Computed values

Crystal & Symmetry & Theory & Remark & Result \\
\hline
LaNiAu & P21/c & r²SCAN & - & dNN(Ni–Ni) 2.40 Å; shortest Ni–Au bond length 2.61 Å; shortest La–Ni bond length 2.88 Å \\
Mg2Ni5Si4 & Fmmm & r²SCAN & - & average atomic basin volume of magnesium from Bader analysis 6.0 Å^3; average atomic basin volume of nickel from Bader analysis 15.2 Å^3; average atomic basin volume of silicon from Bader analysis 15.4 Å^3 \\
MgPd5 & C2/m & r²SCAN & metallic, and in good metals electrons carry most of the heat & Pugh's ductility index (B/G) 3.10; longitudinal sound velocity 4.69 km s⁻¹; vt 2.23 km s⁻¹; average speed of sound 2.51 km s⁻¹; θ_Debye 302 K; κL,min 0.83 W m-1 K-1 \\
rhombohedral BiZn₂SbO₆ & R3 & r²SCAN & - & C11 256 GPa; C12 122 GPa; C13 76.9 GPa; C33 103 GPa; C44 47.2 GPa; C14 -3.7 GPa \\
Ce2CrN3 & Immm & r²SCAN & - & C11 261 GPa; C12 80.2 GPa; C13 111 GPa; C22 382 GPa; C23 123 GPa; C33 383 GPa \\
orthorhombic NaBaPaO₄ & Imma & r2SCAN + SOC & - & SOC-induced valence-band spin splitting 0.00 meV; linear-in-k valence-band spin-splitting parameter 0.00 eV Å; conduction-electron spin splitting 0.00 meV; conduction band spin splitting parameter αc 0.00 eV Å \\
monoclinic AgZn₂WO₆ & P2₁/c & r²SCAN & - & electron DOS effective mass 3.4 m_0; Nc at room temperature 1.6e+20 cm^-3; CB1–CB2 separation within the CBM spin channel 0.00 eV; effective hole mass 3.9 m_0; DOS effective mass m*_DOS (holes) 5.8 m_0; effective valence band density of states (300 K) 3.5e+20 cm^-3 \\
Ag5Te4 & I4/m & r²SCAN & - & CIE L* 68; redness (a*) -6; b* 4; CIELAB chroma 7 \\
tetragonal CrNi₉Cu₂ & P4/mmm & r²SCAN & - & average atomic basin volume of chromium from Bader analysis 9.5 Å^3; average atomic basin volume of nickel from Bader analysis 11.0 Å^3; average atomic basin volume of copper from Bader analysis 10.5 Å^3 \\
Mn3O5(OH) & Cm & r2SCAN+U & - & average atomic basin volume of manganese from Bader analysis 7.1 Å^3; average atomic basin volume of oxygen from Bader analysis 11.7 Å^3; average atomic basin volume of hydrogen from Bader analysis 1.5 Å^3 \\
K3CuO3 & P-1 & r²SCAN & - & average atomic basin volume of potassium from Bader analysis 19.4 Å^3; average atomic basin volume of copper from Bader analysis 12.2 Å^3; average atomic basin volume of oxygen from Bader analysis 16.1 Å^3 \\
Hf2VNi2Pd2As4 & Pm & r²SCAN & - & electronic DOS at the Fermi energy 0.26 per eV per atom \\